DFT results

Formula; Case; Functional; Remark; Result
ZrO2(-111) (monoclinic, hydroxylated, bridging OH at 4.5 nm⁻²); "O atom (in C5H7O2; bonded to C, and to Zr of the surface) of reacted acetylacetone (enol) (split into C5H7O2 (on Zr) and H (on O)), coverage 0.75 per nm²"; r2SCAN+rVV10; other products may be lower; "r(O-C) 1.27 Å; O–Zr bond length to the surface 2.20 Å; height h above the top non-H atom of the adsorbate-free slab 1.0 Å"
amorphous SiO2 with 4.1 Si-CH3 groups/nm²; "O atom (in a molecule with no bond to the surface; bonded to C and Hf) of intact adsorbed Hf(MeCp)2Me(OMe), coverage 0.69 per nm²"; r2SCAN+rVV10; one small patch, and a learned potential made the glass; "r(O-C) 1.39 Å; r(O-Hf) 1.95 Å; height h above the top non-H atom of the adsorbate-free slab 2.3 Å"
Mo(110), with half a layer of O in threefold hollows (2×1); "O atom (in C2F3O2; bonded to C) of reacted CF3COOH (split into C2F3O2 (on Mo) and H (on Mo)), coverage 0.89 per nm²"; r2SCAN+rVV10; other products may be lower; "r(O-C) 1.19 Å; height h above the top non-H atom of the adsorbate-free slab 2.0 Å"
chlorine-passivated Si(100)-2×1 surface with a single Cl on every dimer atom; "O atom (in C2H4O; bonded to C, and to Si of the surface) of reacted MeCHO (inserted into a surface Si-Si bond), coverage 0.85 per nm²"; r2SCAN+rVV10; other products may be lower; "r(O-C) 1.44 Å; O–Si bond length to the surface 1.64 Å; height h above the top non-H atom of the adsorbate-free slab -1.1 Å"
amorphous InGaZnO4 with 6.9 OH per nm²; "O atom (in C5H8InO3; bonded to C and In; one of 2 alike) of the adsorbed product of the step O-In(acac)2* + H2O → O-In(OH)(acac)* + Hacac (earlier: In(acac)3 binds at O-H and loses acac as Hacac), coverage 0.86 per nm²"; r2SCAN+rVV10; "one small patch, and a learned potential made the glass; the surface is metastable, as it has a lower form; the product may have lower forms"; "r(O-C) 1.28 Å; r(O-In) 2.14 Å; height h above the top non-H atom of the adsorbate-free slab 1.9 Å"
bare W(110) slab; "O atom (in CO; bonded to C, and to 2 W of the surface) of reacted W(CO)6 (split into C5O5W (on W) and CO (on W)), coverage 0.88 per nm²"; r2SCAN+rVV10; other products may be lower; "r(O-C) 1.26 Å; minimum adsorbate–substrate bond length d(O–W) 2.34 Å; O-W bond length to surface (max) 2.43 Å; height h above the top non-H atom of the adsorbate-free slab 2.0 Å"
aminated m-HfO2(001) (3.8 μ-NH2 nm⁻², 3.8 μ-OH nm⁻²); "O atom (in C2H3O2; bonded to C; accepting an H bond from N) of reacted acetic acid (split into C2H3O2 (on Hf) and H (on N)), coverage 0.95 per nm²"; r2SCAN+rVV10; "the surface is metastable, as it has a lower form; other products may be lower"; "r(O-C) 1.22 Å; hydrogen-bond distance to the H of the donor N–H group 1.83 Å; height h above the top non-H atom of the adsorbate-free slab 2.0 Å"
4H-carborundum; Mg incorporated on the Si sublattice adjacent to an interstitial O atom (Mg_Si–O_i), 4H polytype, charge 0, Cs symmetry; PBEsol at r2SCAN's lattice; -; O-C bond distance at the defect site 1.322 Å
(2×2)-O/Ru(0001) (0.25 ML, hcp hollow); "O atom (bonded to C, and to Ru of the surface; one of 2 alike) of intact adsorbed CoCp(CO)2, coverage 0.99 per nm²"; r2SCAN+rVV10; -; "r(O-C) 1.24 Å; O–Ru bond length to the surface 2.17 Å; height h above the top non-H atom of the adsorbate-free slab 0.9 Å"
dimerized (100) surface of Si0.5Ge0.5 with (2×1) periodicity and one hydrogen atom adsorbed on each dimer atom; "O atom (in CO; bonded to C) of reacted CO (inserted into a surface Ge-Si bond), coverage 0.82 per nm²"; r2SCAN+rVV10; "one random arrangement of the alloy; other products may be lower"; "r(O-C) 1.20 Å; height h above the top non-H atom of the adsorbate-free slab 2.3 Å"
bare Cu(111); "O atom (bonded to C and Si, and to Cu of the surface; one of 2 alike) of intact adsorbed Si(nPr)(OMe)3, coverage 0.67 per nm²"; r2SCAN+rVV10; -; "r(O-C) 1.44 Å; r(O-Si) 1.66 Å; O–Cu bond length to the surface 2.24 Å; height h above the top non-H atom of the adsorbate-free slab 2.3 Å"
clean TiN(100); O atom (bonded to C, and to Ti of the surface) of intact adsorbed acetone, coverage 0.86 per nm²; r2SCAN+rVV10; -; "r(O-C) 1.45 Å; O–Ti bond length to the surface 1.83 Å; height h above the top non-H atom of the adsorbate-free slab 1.9 Å"